{"formula": "ScMg2Rh", "sg": "Cmcm", "xc": "r2SCAN", "CIELAB lightness": 76, "a* coordinate in CIELAB color space": 2, "b*": 0.00, "chroma C*": 2}
{"formula": "SrIn", "sg": "I4/mmm", "xc": "r2SCAN", "CIELAB lightness": 81, "a* coordinate in CIELAB color space": 0.00, "b*": 5, "chroma C*": 5}
{"formula": "FePdPt2", "sg": "P4/mmm", "xc": "r2SCAN", "CIELAB lightness": 86, "a* coordinate in CIELAB color space": 1, "b*": 2, "chroma C*": 2}
{"formula": "BaAuGa11", "sg": "C2/m", "xc": "r2SCAN", "CIELAB lightness": 92, "a* coordinate in CIELAB color space": 0.00, "b*": 0.00, "chroma C*": 0.00}
{"formula": "V2FePt", "sg": "P4/mmm", "xc": "r2SCAN", "CIELAB lightness": 83, "a* coordinate in CIELAB color space": 0.00, "b*": -1, "chroma C*": 1}
{"formula": "Sr2Pd2ZnAl", "sg": "Ibam", "xc": "r2SCAN", "CIELAB lightness": 85, "a* coordinate in CIELAB color space": -1, "b*": 13, "chroma C*": 13}
{"formula": "Ca5Ag2Zn", "sg": "I4/mcm", "xc": "r2SCAN", "CIELAB lightness": 89, "a* coordinate in CIELAB color space": 0.00, "b*": 4, "chroma C*": 4}
{"formula": "VFeRh4Zn2", "sg": "P4/mmm", "xc": "r2SCAN", "CIELAB lightness": 82, "a* coordinate in CIELAB color space": 0.00, "b*": -4, "chroma C*": 4}
{"formula": "PdCuSi", "sg": "P4/nmm", "xc": "r2SCAN", "CIELAB lightness": 78, "a* coordinate in CIELAB color space": 7, "b*": 4, "chroma C*": 8}
{"formula": "Mo3CoB3", "sg": "Cmcm", "xc": "r2SCAN", "CIELAB lightness": 81, "a* coordinate in CIELAB color space": 0.00, "b*": 7, "chroma C*": 7}
{"formula": "BaAg4Au8", "sg": "I4/mmm", "xc": "r2SCAN", "CIELAB lightness": 86, "a* coordinate in CIELAB color space": -1, "b*": 14, "chroma C*": 15}
{"formula": "ScZr4Pt5Sn5", "sg": "R3m", "xc": "r2SCAN", "CIELAB lightness": 76, "a* coordinate in CIELAB color space": -2, "b*": -6, "chroma C*": 6}
{"formula": "Ca3Cu4Ga4", "sg": "I-43m", "xc": "r2SCAN", "CIELAB lightness": 82, "a* coordinate in CIELAB color space": -5, "b*": 2, "chroma C*": 5}
{"formula": "YNiAl4Ge2", "sg": "R-3m", "xc": "r2SCAN", "CIELAB lightness": 77, "a* coordinate in CIELAB color space": -3, "b*": 2, "chroma C*": 4}
{"formula": "Tb4PtGa12", "sg": "Im-3m", "xc": "r2SCAN", "CIELAB lightness": 82, "a* coordinate in CIELAB color space": 1, "b*": -1, "chroma C*": 1}
{"formula": "Mg9InBi2", "sg": "P4/mmm", "xc": "r2SCAN", "CIELAB lightness": 88, "a* coordinate in CIELAB color space": -1, "b*": -3, "chroma C*": 3}
{"formula": "Mg2Cu3", "sg": "Cmce", "xc": "r2SCAN", "CIELAB lightness": 91, "a* coordinate in CIELAB color space": 1, "b*": 11, "chroma C*": 11}
{"formula": "Y2Zn2Se", "sg": "R-3m", "xc": "r2SCAN", "CIELAB lightness": 69, "a* coordinate in CIELAB color space": 10, "b*": 8, "chroma C*": 13}
{"formula": "Ta4Pt5Zn", "sg": "P4/mmm", "xc": "r2SCAN", "CIELAB lightness": 82, "a* coordinate in CIELAB color space": 0.00, "b*": 5, "chroma C*": 5}
{"formula": "BaLaNi2Sb2", "sg": "P-3m1", "xc": "r²SCAN+rVV10", "CIELAB lightness": 63, "a* coordinate in CIELAB color space": 10, "b*": 6, "chroma C*": 12}
{"formula": "La2Pd9In", "sg": "Cmmm", "xc": "r2SCAN", "CIELAB lightness": 81, "a* coordinate in CIELAB color space": 2, "b*": 3, "chroma C*": 3}
{"formula": "GdFe4B", "sg": "P6/mmm", "xc": "r2SCAN", "CIELAB lightness": 79, "a* coordinate in CIELAB color space": 1, "b*": 2, "chroma C*": 3}
{"formula": "BaRh12B6", "sg": "R-3m", "xc": "r2SCAN", "CIELAB lightness": 80, "a* coordinate in CIELAB color space": 1, "b*": 1, "chroma C*": 1}
{"formula": "PuOs2", "sg": "Fd-3m", "xc": "r2SCAN", "CIELAB lightness": 85, "a* coordinate in CIELAB color space": 1, "b*": 5, "chroma C*": 5}
{"formula": "Ba2In3Ga4Ge", "sg": "P-4m2", "xc": "r2SCAN", "CIELAB lightness": 81, "a* coordinate in CIELAB color space": 1, "b*": -2, "chroma C*": 2}
{"formula": "SrCa2Zn3", "sg": "P4/mmm", "xc": "r2SCAN", "CIELAB lightness": 80, "a* coordinate in CIELAB color space": 1, "b*": 0.00, "chroma C*": 1}
{"formula": "famatinite-type Cu3SbSe4", "xc": "r2SCAN", "CIELAB lightness": 62, "a* coordinate in CIELAB color space": 1, "b*": -4, "chroma C*": 4}
{"formula": "ε-trinickel nitride", "xc": "r2SCAN", "CIELAB lightness": 78, "a* coordinate in CIELAB color space": -1, "b*": 5, "chroma C*": 5}
{"formula": "Ba3Sn9Bi2", "sg": "Immm", "xc": "r2SCAN", "CIELAB lightness": 84, "a* coordinate in CIELAB color space": 0.00, "b*": -1, "chroma C*": 1}
{"formula": "Ag8Zn3Al2", "sg": "C2/m", "xc": "r2SCAN", "CIELAB lightness": 86, "a* coordinate in CIELAB color space": 1, "b*": 2, "chroma C*": 2}
{"formula": "Cs2Y2Bi2S", "sg": "I4/mmm", "xc": "r²SCAN+rVV10", "CIELAB lightness": 62, "a* coordinate in CIELAB color space": -1, "b*": -2, "chroma C*": 2}
{"formula": "La8GeSe4S3", "sg": "R-3m", "xc": "r²SCAN+rVV10", "CIELAB lightness": 55, "a* coordinate in CIELAB color space": 0.00, "b*": 3, "chroma C*": 3}